Calculated properties

DFT (PBEsol) predicts that ordered BaTe0.5S2.5 (No. 35) has a mean S–neighbor distance (2 nearest neighbors) of 2.608 Å.
DFT (PBE) gives CsGaS2-mC16 a mean S–neighbor distance (2 nearest neighbors) of 2.326 Å.
DFT (r2SCAN) gives GeSiSO3 (No. 1) a mean S–neighbor distance (2 nearest neighbors) of 2.150 Å.
PBE+D3(BJ) predicts that Ta2Se3S2 (No. 12) has a mean S–neighbor distance (2 nearest neighbors) of 2.367 Å and a mean Se–neighbor distance (2 nearest neighbors) of 2.595 Å.